The reaction O-H* + Hf(MeCp)2Me2 → O-Hf(MeCp)2Me* + CH4 (Hf(MeCp)2Me2 = dimethylbis(methylcyclopentadienyl)hafnium) on a-HfO$_2$ slab with 6.7 surface OH per nm² (in-plane cell area 1.19 nm²) was studied in optB88-vdW//r2SCAN+rVV10 (remark: r2SCAN+rVV10 missed its lab check on barriers; a higher saddle may lie on the way; an approximate top, which may be no true saddle; one patch of a glass that a learned potential made), where its transition-state energy (relative to the separated reactants) equals -0.59 eV.

Within optB88-vdW//r2SCAN+rVV10, the reaction O-H* + Ru(EtCp)2 → O-Ru(EtCp)* + EtCpH (Ru(EtCp)2 = bis(ethylcyclopentadienyl)ruthenium) at a full inhibitor layer of pivalic acid (bound by tBuCOOH + OH* → C5H9O2* + H2O; 2.8 per nm²), less one molecule per cell, on amorphous SiO2 with 4.1 OH per nm² (1.45 nm² cell) (remark: not checked against measurements; an unconfirmed saddle; one patch of a glass that a learned potential made; the slab has a lower form) is found to have a transition-state energy (relative to the separated reactants) of 0.69 eV and an activation barrier (from the adsorbed state) of 1.98 eV.

V_O in low-density a-InGaZnO$_4$ (4.75 g/cm³) (simulation cell of 168 atoms, sample ID 1) was studied in r2SCAN + transition-state theory (remark: a learned potential made the glass; not checked against measurements), where its activation energy of the defect's diffusivity (charge +2, 100 to 400 °C) equals 1.39 eV and its log10 of the diffusivity's Arrhenius prefactor in cm²/s (charge +2, 100 to 400 °C) equals -1.5.

Within r2SCAN+rVV10, an inhibitor layer of butanal (bound by butanal → C4H7O* + ½ H2) on clean W(110) (A = 1.48 nm², θ = 0.7 molecules nm⁻²) is found to have a work function of 4.43 eV.

Within LAK + Boltzmann transport with a constant relaxation time, LiCu$_2$Ge (space group #225) (r²SCAN geometry) (remark: the same calculation in r2SCAN missed its lab check on Hall coefficients for a constant mean free path) is found to have an ordinary weak-field Hall coefficient at 295 K (negative if electron-like) of 1.33 ×10⁻¹⁰ m³/C.

a shorted capacitor of tetragonal (P4mm) PbTiO3 (001) between Al(001) electrodes (17 cation planes thick, ending in TiO2, fcc Al strained to fit the film, abrupt single-domain model) was studied in RPBE on r2SCAN+rVV10 geometries (remark: not checked against measurements; sensitive to the k-mesh; carriers spilled into the film in r2SCAN+rVV10, so barriers and fields reflect a pinned band edge, not the interface), where its out-of-plane electric field in the film (negative if it opposes the polarization) equals -0.5 MV/cm.

Within PBE0-D3(BJ)//ωB97X-D3(BJ), the gas-phase ion-pair formation e⁻ + Hf(OMe)4(AsH3) → Hf(OMe)3(AsH3)⁺ + OCH3⁻ + e⁻ (remark: not checked against measurements) is found to have a thermochemical threshold energy at 0 K of 8.01 eV.

An F atom (bonded to Ta; F-Ta 1.84 Å) of intact adsorbed TaF5 on hydrogen-passivated Si(100)-2×1 surface with a single H on every dimer atom (areal coverage of 0.85 per square nanometer) was studied in PBEsol ΔSCF on r2SCAN+rVV10 geometries (remark: not checked against measurements), where its core-level F 1s binding-energy shift (relative to F bonded to Ta in gaseous TaF5, 1.84 Å from its heavy neighbour) equals -2.08 eV.

A15 Nb$_3$Al (space group #223) (r²SCAN geometry) was studied in r2SCAN+SOC + Boltzmann transport with a constant mean free path (remark: the same calculation in r2SCAN missed its lab check; the lattice has imaginary phonons at 295 K in one or more functionals), where its ordinary weak-field Hall coefficient at 295 K (negative if electron-like) equals -1.61 ×10⁻¹⁰ m³/C.

Within PBE0-D3(BJ)/SMD//B3LYP-D4 with 12 explicit outer waters, [Ni(H$_2$O)$_6$]²⁺ + C$_6$H$_5$O$_3$⁻ = [Ni(C$_6$H$_5$O$_3$)(H$_2$O)$_4$]⁺ + 2 H$_2$O (aqueous) (ligand, in any protonation state: maltolate) (remark: the same calculation in ωB97M-V/SMD missed its lab check; the method's mean absolute error on like measurements is 2.2 log units) is found to have a log10 of the binding constant at 25 °C of 10.4.

Si-H bond cleavage in Si(GeH$_3$)(OH)$_2$-H (SiGe cluster model) by aqueous HF$_2$⁻ (plus 3 explicit H2O, etchant conc. 1 M, proceeding associatively) was studied in B3LYP-D4/C-PCM (remark: this method missed its lab check), where its Gibbs energy rise at 25 °C (between the two points that set ωB97M-V's barrier) equals 70.3 kJ/mol.

Within r²SCAN, R3m-phase InGaZnO$_4$ doped on the Zn site at Nb/(Nb + Zn) = 11.1 at.% (1.4×10²¹ Nb atoms/cm³) (layered Ga/Zn ordering, periodically repeated neutral impurities, r2SCAN lattice of the pure host crystal, spin-orbit coupling not included) (remark: the same calculation in HSE06 missed its lab check) is found to have a rise of the absorption edge (undoped host with as many electrons in rigid bands) of 1.350 eV, an optical effective mass (undoped host with as many electrons in rigid bands) of 0.467 m_e and a unscreened plasma energy (undoped host with as many electrons in rigid bands) of 2.01 eV.

Dicarbonyl(cyclopentadienyl)(ethyl)ruthenium adsorbed on a full inhibitor layer of acetic acid (bound by AcOH + NH2* → C2H3O2* + NH3; 4.3 per nm²), less one molecule per cell, on amorphous Si$_3$N$_4$ film surface with NH$_2$ and NH site densities of 4.3 and 4.3 nm⁻², respectively (in-plane cell area 1.16 nm²) was studied in transition-state theory on r2SCAN+rVV10 (remark: not checked against measurements; one patch of a glass that a learned potential made; the slab has a lower form; with estimated vibrations), where its Arrhenius activation energy of molecular desorption (250 °C) equals 0.75 eV, its log10 of the prefactor of molecular desorption in s⁻¹ (250 °C) equals 17.9, its log10 of the rate constant of molecular desorption in s⁻¹ (150 °C) equals 9.0, its log10 of the rate constant of molecular desorption in s⁻¹ (250 °C) equals 10.7 and its log10 of the rate constant of molecular desorption in s⁻¹ (350 °C) equals 11.9.

the first intermediate in the aqueous cleavage of the Si-Si bond of Si(SiH3)2(OH)-SiH3 (a cluster model of silicon) by OH⁻ (3 further explicit waters, etchant at 1 mol/L, associative path; at this point: adduct) was studied in ωB97M-V/SMD//B3LYP-D4, where its Si-Si Wiberg bond order (bond to the leaving group) equals 0.74, its intrinsic atomic orbital charge on the central Si equals 0.78 e and its intrinsic atomic orbital charge on the leaving Si equals 0.15 e.

Within BEEF-vdW on rescaled rev-vdW-DF2 geometries, the Sb_Rh defect 5.2 Å below the Rh(110) surface (remark: the same calculation in rev-vdW-DF2 missed its lab check on pure metals) is found to have a substitution energy (Sb taken from gaseous SbH3 minus 3/2 H2, Rh returned to solid Rh) of -1.87 eV.

A Cu dopant on an Al site in zinc blende AlAs (in the q = -2 charge state) was studied in HSE, where its on-site force constant of Cu (in any direction) equals 5.3 eV/Å².